Computed values

Q: What does a collision-limit estimate on CCSD(T)//PBE0-D3(BJ) give for the gas-phase reaction GaCl(OH)2 → GaCl(OH) + OH (remark: not checked against measurements)?
A: The log10 of the upper-bound first-order rate constant (s⁻¹) in the high-pressure limit at 200 °C is -28.7, the log10 of the upper-bound first-order rate constant (s⁻¹) in the high-pressure limit at 300 °C is -20.5 and the log10 of the upper-bound first-order rate constant (s⁻¹) in the high-pressure limit at 400 °C is -14.8.

Task: estimate the a collision-limit estimate on ωB97M(2)//PBE0-D3(BJ) result for the gas-phase reaction Ga(acnac) → Ga + acnac (acnac: 4-methylamino-3-penten-2-onato) (remark: not checked against measurements).
Answer: log10 of the upper-bound first-order rate constant (s⁻¹) in the high-pressure limit at 200 °C -27.3, log10 of the upper-bound first-order rate constant (s⁻¹) in the high-pressure limit at 300 °C -19.5 and log10 of the upper-bound first-order rate constant (s⁻¹) in the high-pressure limit at 400 °C -14.1

Task: estimate the a collision-limit estimate on r²SCAN-D4//PBE0-D3(BJ) result for the gas-phase reaction BCl2(hfac) → BCl2 + hfac (hfac: hexafluoroacetylacetonato) (remark: not checked against measurements).
Answer: log10 of the upper-bound first-order rate constant (s⁻¹) in the high-pressure limit at 200 °C -35.3, log10 of the upper-bound first-order rate constant (s⁻¹) in the high-pressure limit at 300 °C -25.4 and log10 of the upper-bound first-order rate constant (s⁻¹) in the high-pressure limit at 400 °C -18.5

Task: estimate the a collision-limit estimate on r²SCAN-D4//PBE0-D3(BJ) result for the gas-phase reaction Ru(C6H6)(C4H6) → Ru(C4H6) + C6H6 (C4H6: butadiene) (remark: not checked against measurements).
Answer: log10 of the upper-bound first-order rate constant (s⁻¹) in the high-pressure limit at 200 °C -14.7, log10 of the upper-bound first-order rate constant (s⁻¹) in the high-pressure limit at 300 °C -8.9 and log10 of the upper-bound first-order rate constant (s⁻¹) in the high-pressure limit at 400 °C -4.8

Task: estimate the a collision-limit estimate on ωB97M(2)//PBE0-D3(BJ) result for the gas-phase reaction SnCl3(OMe) → SnCl3 + OMe (remark: not checked against measurements).
Answer: log10 of the upper-bound first-order rate constant (s⁻¹) in the high-pressure limit at 200 °C -15.5, log10 of the upper-bound first-order rate constant (s⁻¹) in the high-pressure limit at 300 °C -9.6 and log10 of the upper-bound first-order rate constant (s⁻¹) in the high-pressure limit at 400 °C -5.4

Q: What does a collision-limit estimate on ωB97M(2)//PBE0-D3(BJ) give for the gas-phase reaction BCpMe2 → BMe2 + Cp (remark: not checked against measurements)?
A: The log10 of the upper-bound first-order rate constant (s⁻¹) in the high-pressure limit at 200 °C is -20.5, the log10 of the upper-bound first-order rate constant (s⁻¹) in the high-pressure limit at 300 °C is -13.5 and the log10 of the upper-bound first-order rate constant (s⁻¹) in the high-pressure limit at 400 °C is -8.5.

Q: What does a collision-limit estimate on PBE0-D3(BJ) give for the gas-phase reaction [InMe2(OMe)]2 → 2 InMe2(OMe) (remark: not checked against measurements)?
A: The log10 of the upper-bound first-order rate constant (s⁻¹) in the high-pressure limit at 200 °C is -1.8, the log10 of the upper-bound first-order rate constant (s⁻¹) in the high-pressure limit at 300 °C is 2.0 and the log10 of the upper-bound first-order rate constant (s⁻¹) in the high-pressure limit at 400 °C is 4.6.

Task: estimate the a collision-limit estimate on r²SCAN-D4//PBE0-D3(BJ) result for the gas-phase reaction SiCl3(SH) → SiCl3 + SH (remark: not checked against measurements).
Answer: log10 of the upper-bound first-order rate constant (s⁻¹) in the high-pressure limit at 200 °C -21.4, log10 of the upper-bound first-order rate constant (s⁻¹) in the high-pressure limit at 300 °C -14.6 and log10 of the upper-bound first-order rate constant (s⁻¹) in the high-pressure limit at 400 °C -9.8

Task: estimate the a collision-limit estimate on ωB97M-V//PBE0-D3(BJ) result for the gas-phase reaction SiH3(NHiPr) → SiH3 + NHiPr (remark: not checked against measurements).
Answer: log10 of the upper-bound first-order rate constant (s⁻¹) in the high-pressure limit at 200 °C -26.1, log10 of the upper-bound first-order rate constant (s⁻¹) in the high-pressure limit at 300 °C -18.2 and log10 of the upper-bound first-order rate constant (s⁻¹) in the high-pressure limit at 400 °C -12.7

Q: What does a collision-limit estimate on r²SCAN-D4//PBE0-D3(BJ) give for the gas-phase reaction CoI → Co + I (remark: not checked against measurements; spin-orbit coupling is treated only roughly)?
A: The log10 of the upper-bound first-order rate constant (s⁻¹) in the high-pressure limit at 200 °C is -14.8, the log10 of the upper-bound first-order rate constant (s⁻¹) in the high-pressure limit at 300 °C is -9.6 and the log10 of the upper-bound first-order rate constant (s⁻¹) in the high-pressure limit at 400 °C is -6.0.

Q: What does a collision-limit estimate on PBE0-D3(BJ) give for the gas-phase reaction ZnMe(OtBu) → Zn(OtBu) + Me (remark: not checked against measurements)?
A: The log10 of the upper-bound first-order rate constant (s⁻¹) in the high-pressure limit at 200 °C is -16.0, the log10 of the upper-bound first-order rate constant (s⁻¹) in the high-pressure limit at 300 °C is -10.1 and the log10 of the upper-bound first-order rate constant (s⁻¹) in the high-pressure limit at 400 °C is -6.0.

Task: estimate the a collision-limit estimate on r²SCAN-D4//PBE0-D3(BJ) result for the gas-phase reaction ScCp2(NMe2) → ScCp2 + NMe2 (remark: not checked against measurements).
Answer: log10 of the upper-bound first-order rate constant (s⁻¹) in the high-pressure limit at 200 °C -12.3, log10 of the upper-bound first-order rate constant (s⁻¹) in the high-pressure limit at 300 °C -6.6 and log10 of the upper-bound first-order rate constant (s⁻¹) in the high-pressure limit at 400 °C -2.7

Q: What does a collision-limit estimate on CCSD(T)//PBE0-D3(BJ) give for the gas-phase reaction SeMe(hmds) → SeMe + hmds (hmds: bis(trimethylsilyl)amido) (remark: not checked against measurements)?
A: The log10 of the upper-bound first-order rate constant (s⁻¹) in the high-pressure limit at 200 °C is -9.4, the log10 of the upper-bound first-order rate constant (s⁻¹) in the high-pressure limit at 300 °C is -4.3 and the log10 of the upper-bound first-order rate constant (s⁻¹) in the high-pressure limit at 400 °C is -0.7.

Task: estimate the a collision-limit estimate on ωB97M-V//PBE0-D3(BJ) result for the gas-phase reaction Rh(CO)3(NO) → Rh(CO)2(NO) + CO (remark: not checked against measurements).
Answer: log10 of the upper-bound first-order rate constant (s⁻¹) in the high-pressure limit at 200 °C 9.6, log10 of the upper-bound first-order rate constant (s⁻¹) in the high-pressure limit at 300 °C 11.1 and log10 of the upper-bound first-order rate constant (s⁻¹) in the high-pressure limit at 400 °C 12.2

Q: What does a collision-limit estimate on ωB97M-V//PBE0-D3(BJ) give for the gas-phase reaction Mg(tBu)Cl → MgCl + tBu (remark: not checked against measurements)?
A: The log10 of the upper-bound first-order rate constant (s⁻¹) in the high-pressure limit at 200 °C is -3.9, the log10 of the upper-bound first-order rate constant (s⁻¹) in the high-pressure limit at 300 °C is 0.1 and the log10 of the upper-bound first-order rate constant (s⁻¹) in the high-pressure limit at 400 °C is 2.9.

Task: estimate the a collision-limit estimate on PBE0-D3(BJ) result for the gas-phase reaction ScCp2(NEt2) → ScCp2 + NEt2 (remark: not checked against measurements).
Answer: log10 of the upper-bound first-order rate constant (s⁻¹) in the high-pressure limit at 200 °C -10.6, log10 of the upper-bound first-order rate constant (s⁻¹) in the high-pressure limit at 300 °C -5.2 and log10 of the upper-bound first-order rate constant (s⁻¹) in the high-pressure limit at 400 °C -1.3

Q: What does a collision-limit estimate on CCSD(T)//PBE0-D3(BJ) give for the gas-phase reaction SiCl2(SMe2) → SiCl2 + Me2S (remark: not checked against measurements)?
A: The log10 of the upper-bound first-order rate constant (s⁻¹) in the high-pressure limit at 200 °C is 10.5, the log10 of the upper-bound first-order rate constant (s⁻¹) in the high-pressure limit at 300 °C is 11.7 and the log10 of the upper-bound first-order rate constant (s⁻¹) in the high-pressure limit at 400 °C is 12.6.

Task: estimate the a collision-limit estimate on ωB97M(2)//PBE0-D3(BJ) result for the gas-phase reaction AsPh3 → AsPh2 + Ph (remark: not checked against measurements).
Answer: log10 of the upper-bound first-order rate constant (s⁻¹) in the high-pressure limit at 200 °C -14.9, log10 of the upper-bound first-order rate constant (s⁻¹) in the high-pressure limit at 300 °C -8.7 and log10 of the upper-bound first-order rate constant (s⁻¹) in the high-pressure limit at 400 °C -4.3

Task: estimate the a collision-limit estimate on ωB97M(2)//PBE0-D3(BJ) result for the gas-phase reaction AlMe2(hfac) → AlMe2 + hfac (hfac: hexafluoroacetylacetonato) (remark: not checked against measurements).
Answer: log10 of the upper-bound first-order rate constant (s⁻¹) in the high-pressure limit at 200 °C -43.5, log10 of the upper-bound first-order rate constant (s⁻¹) in the high-pressure limit at 300 °C -32.2 and log10 of the upper-bound first-order rate constant (s⁻¹) in the high-pressure limit at 400 °C -24.3

Q: What does a collision-limit estimate on CCSD(T)//PBE0-D3(BJ) give for the gas-phase reaction BF3(SMe2) → BF3 + Me2S (remark: not checked against measurements; at the collision or kT/h limit)?
A: The log10 of the upper-bound first-order rate constant (s⁻¹) in the high-pressure limit at 200 °C is 13.0.

Task: estimate the a collision-limit estimate on ωB97M(2)//PBE0-D3(BJ) result for the gas-phase reaction IrBr3 → IrBr2 + Br (remark: not checked against measurements; a ground state's spin is unsure; spin-orbit coupling is treated only roughly).
Answer: log10 of the upper-bound first-order rate constant (s⁻¹) in the high-pressure limit at 200 °C -8.0, log10 of the upper-bound first-order rate constant (s⁻¹) in the high-pressure limit at 300 °C -4.0 and log10 of the upper-bound first-order rate constant (s⁻¹) in the high-pressure limit at 400 °C -1.2

Q: What does a collision-limit estimate on ωB97M-V//PBE0-D3(BJ) give for the gas-phase reaction SnH3(CF3) → SnH2(CF3) + H (remark: not checked against measurements)?
A: The log10 of the upper-bound first-order rate constant (s⁻¹) in the high-pressure limit at 200 °C is -17.9, the log10 of the upper-bound first-order rate constant (s⁻¹) in the high-pressure limit at 300 °C is -11.7 and the log10 of the upper-bound first-order rate constant (s⁻¹) in the high-pressure limit at 400 °C is -7.4.

Task: estimate the a collision-limit estimate on CCSD(T)//PBE0-D3(BJ) result for the gas-phase reaction Nb(NtBu)Me3 → Nb(NtBu)Me2 + Me (remark: not checked against measurements).
Answer: log10 of the upper-bound first-order rate constant (s⁻¹) in the high-pressure limit at 200 °C -15.0, log10 of the upper-bound first-order rate constant (s⁻¹) in the high-pressure limit at 300 °C -9.2 and log10 of the upper-bound first-order rate constant (s⁻¹) in the high-pressure limit at 400 °C -5.0

Q: What does a collision-limit estimate on CCSD(T)//PBE0-D3(BJ) give for the gas-phase reaction Y(SiH3)3 → Y(SiH3)2 + SiH3 (remark: not checked against measurements)?
A: The log10 of the upper-bound first-order rate constant (s⁻¹) in the high-pressure limit at 200 °C is -10.2, the log10 of the upper-bound first-order rate constant (s⁻¹) in the high-pressure limit at 300 °C is -5.5 and the log10 of the upper-bound first-order rate constant (s⁻¹) in the high-pressure limit at 400 °C is -2.2.